Computed values

HSE06 predicts that As$_{2}$GaIn$_{5}$P$_{4}$ (P$\bar{4}$m2) has a calculated largest E$_{g}$ near the Fermi energy of 1.045 eV and a calculated E$_{gap}$ (HOMO-LUMO) of 1.045 eV.